Simulation summary

Within r2SCAN, IrIn₃ (Cmcm, no. 63) is found to have a shear modulus of 33 GPa and a Young modulus of 89 GPa.